crystal; space group; theory; remark; top zone-centre optical mode [cm⁻¹]
NOF; P212121, #19; rVV10; without LO-TO splitting; 2000